Simulation summary

Compound & Symmetry & Theory & Result \\
\hline
RaZn2 & P6/mmm & r2SCAN & atomic volume 30 Å³ per atom \\
LiRu2B2 & P4/mbm & a learned potential, which relaxed it where DFT didn't & volume from machine-learning force field relaxation without DFT refinement 9.48 Å³ per atom; MLIP formation energy of the MLIP-relaxed structure -0.321 eV atom⁻¹; MLIP E_hull (MLIP-relaxed structure) -51 meV atom⁻¹ \\